DFT results

| crystal | system | method | remark | log10 of the desorption rate constant in s⁻¹ at 200 °C | log10 of the desorption rate constant in s⁻¹ at 300 °C | log10 of the desorption rate constant in s⁻¹ at 400 °C |
|---|---|---|---|---|---|---|
| ScCp2Cl adsorbed on Sc/Si-terminated ScSi(010) (axes c < a < b) | - | detailed balance with unit sticking on rev-vdW-DF2 | this method missed its lab check on binding energies | -7.5 | -3.0 | 0.1 |
| CH3CH2CH2CH3* on Al/Ni-terminated NiAl(110) | - | detailed balance with unit sticking on optB88-vdW//rev-vdW-DF2 | the same calculation in rev-vdW-DF2 missed its lab check on binding energies | 11.2 | 11.8 | 12.3 |
| surface-bound AlH(CH3)F on aluminum-terminated Al3Ta(110) | - | detailed balance with unit sticking on optB88-vdW//rev-vdW-DF2 | the same calculation in rev-vdW-DF2 missed its lab check on binding energies | -2.6 | 0.9 | 3.4 |
| AlH3* on Al/Rh-terminated RhAl(110) | - | detailed balance with unit sticking on RPBE//rev-vdW-DF2 | the same calculation in rev-vdW-DF2 missed its lab check on binding energies | -12.9 | -8.0 | -4.6 |
| iPr-dad adsorbed on Ni-terminated δ-Ni2Si(100) (axes b < a < c) | iPr-dad: 1,4-diisopropyl-1,4-diazabutadiene | detailed balance with unit sticking on rev-vdW-DF2 | this method missed its lab check on binding energies | -7.9 | -3.1 | 0.3 |
| atomic Cl adsorbed on Mo/N-terminated β-Mo2N(001) | - | detailed balance with unit sticking on optB88-vdW//rev-vdW-DF2 | the same calculation in rev-vdW-DF2 missed its lab check on binding energies | -30.3 | -22.6 | -17.1 |
| AlH(CH3)F* on Al/Ir-terminated IrAl(110) | - | detailed balance with unit sticking on r2SCAN+rVV10//rev-vdW-DF2 | the same calculation in rev-vdW-DF2 missed its lab check on binding energies; a bond is so stretched that an adsorbate may be little more than its pieces | -20.0 | -13.5 | -8.9 |
| AlCl on Ir(111) | - | detailed balance with unit sticking on RPBE//rev-vdW-DF2 | the same calculation in rev-vdW-DF2 missed its lab check on binding energies | -16.4 | -10.9 | -6.9 |
| Al(CH3CH(CH2)CH3)2Cl adsorbed on the Al/Sc-terminated Al3Sc(111) surface | - | detailed balance with unit sticking on rev-vdW-DF2 | this method missed its lab check on binding energies | -1.0 | 2.5 | 4.9 |
| atomic F on the mixed Co/Si-terminated CoSi(100) surface | - | detailed balance with unit sticking on r2SCAN+rVV10//rev-vdW-DF2 | the same calculation in rev-vdW-DF2 missed its lab check on binding energies; the slab's lower magnetic state isn't used | -37.6 | -28.5 | -22.1 |
| MoO2Br on Mo(321) | - | detailed balance with unit sticking on rev-vdW-DF2 | this method missed its lab check on binding energies; some starts fell apart, so it may be short-lived | -53.3 | -40.7 | -31.9 |
| SiBr2Cl2(ads) on the mixed Mo–Si termination of tetragonal MoSi2(110) | - | detailed balance with unit sticking on rev-vdW-DF2 | this method missed its lab check on binding energies | -6.7 | -2.7 | 0.1 |
| MeCpH adsorbed on Si-terminated PtSi(011) (axes b < a < c) | MeCpH: 1-methylcyclopentadiene | detailed balance with unit sticking on r2SCAN+rVV10//rev-vdW-DF2 | the same calculation in rev-vdW-DF2 missed its lab check on binding energies | -7.6 | -3.1 | 0.1 |
| SiCl2 adsorbate on a Ni/Si-terminated NiSi(010) slab (bulk axes b < a < c) | - | detailed balance with unit sticking on r2SCAN+rVV10//rev-vdW-DF2 | the same calculation in rev-vdW-DF2 missed its lab check on binding energies | -15.8 | -10.1 | -6.1 |
| CH2CNH on Rh(111) | - | detailed balance with unit sticking on optB88-vdW//rev-vdW-DF2 | the same calculation in rev-vdW-DF2 missed its lab check on binding energies | -5.0 | -0.9 | 1.9 |
| CF3CHO on Ru(0001) | - | detailed balance with unit sticking on optB88-vdW//rev-vdW-DF2 | the same calculation in rev-vdW-DF2 missed its lab check on binding energies | 1.7 | 4.5 | 6.5 |
| AlH3 on Co(0001) | - | detailed balance with unit sticking on RPBE//rev-vdW-DF2 | the same calculation in rev-vdW-DF2 missed its lab check on binding energies; some starts fell apart, so it may be short-lived | -0.4 | 2.5 | 4.5 |
| surface-bound HN(CH3)2 on silicon-terminated NiSi2(111) | - | detailed balance with unit sticking on optB88-vdW//rev-vdW-DF2 | the same calculation in rev-vdW-DF2 missed its lab check on binding energies | 5.5 | 7.4 | 8.8 |
| AlH2(N(CH3)2) adsorption on Al/Co-terminated CoAl(110) | - | detailed balance with unit sticking on RPBE//rev-vdW-DF2 | the same calculation in rev-vdW-DF2 missed its lab check on binding energies | -13.6 | -8.5 | -4.9 |
| Al(N(CH3)2)2(CH3) adsorbed on Al-terminated γ-TiAl(110) | - | detailed balance with unit sticking on rev-vdW-DF2 | this method missed its lab check on binding energies | -6.7 | -1.9 | 1.4 |
| surface-bound CH3NH2 on silicon-terminated NbSi2(10-12) | - | detailed balance with unit sticking on r2SCAN+rVV10//rev-vdW-DF2 | the same calculation in rev-vdW-DF2 missed its lab check on binding energies; the surface itself rearranges | 4.4 | 6.5 | 8.0 |
| WOCl adsorbate on the silicon-terminated (112) face of tetragonal-phase WSi2 | - | detailed balance with unit sticking on RPBE//rev-vdW-DF2 | the same calculation in rev-vdW-DF2 missed its lab check on binding energies | -33.4 | -24.4 | -18.0 |
| ring fragment cyclo[CH(SiCl3)CHCHCHCH] adsorbed on the Si-terminated CoSi2(111) facet | - | detailed balance with unit sticking on r2SCAN+rVV10//rev-vdW-DF2 | the same calculation in rev-vdW-DF2 missed its lab check on binding energies | 9.3 | 10.7 | 11.7 |
| surface-bound AlBr2I on aluminum-terminated Al3Ti(110) | - | detailed balance with unit sticking on optB88-vdW//rev-vdW-DF2 | the same calculation in rev-vdW-DF2 missed its lab check on binding energies | -5.9 | -1.9 | 0.9 |
| C2H4 on Pt(111) | - | detailed balance with unit sticking on RPBE//rev-vdW-DF2 | the same calculation in rev-vdW-DF2 missed its lab check on binding energies | 10.0 | 11.2 | 11.9 |
| dmbd adsorbed on Ru/Si-terminated CsCl-type RuSi(110) | dmbd: 2,3-dimethylbutadiene | detailed balance with unit sticking on optB88-vdW//rev-vdW-DF2 | the same calculation in rev-vdW-DF2 missed its lab check on binding energies | 4.5 | 6.9 | 8.7 |
| Al(CH3CH(CH2)CH3)2(iPr-amd) adsorbed on Al-terminated θ-CuAl2(001) | iPr-amd: N,N'-diisopropylacetamidinate | detailed balance with unit sticking on rev-vdW-DF2 | this method missed its lab check on binding energies | 7.5 | 9.5 | 10.8 |
| atomic chlorine adsorbed on Si-terminated Mo5Si3(110) | - | detailed balance with unit sticking on rev-vdW-DF2 | this method missed its lab check on binding energies | -26.5 | -19.4 | -14.3 |
| Al(CH3)2Cl on Cu(111) | - | detailed balance with unit sticking on optB88-vdW//rev-vdW-DF2 | the same calculation in rev-vdW-DF2 missed its lab check on binding energies | 6.1 | 7.9 | 9.2 |
| C2H2 adsorbed on N/Ti-terminated TiN(100) | - | detailed balance with unit sticking on optB88-vdW//rev-vdW-DF2 | the same calculation in rev-vdW-DF2 missed its lab check on binding energies | 10.2 | 11.3 | 12.1 |
| WI4 on W(110) | - | detailed balance with unit sticking on rev-vdW-DF2 | this method missed its lab check on binding energies; some starts fell apart, so it may be short-lived | -57.8 | -44.5 | -35.2 |
| adsorbed SiClI3 on Si-terminated C54-TiSi2(111) | - | detailed balance with unit sticking on rev-vdW-DF2 | this method missed its lab check on binding energies | 10.2 | 11.3 | 12.1 |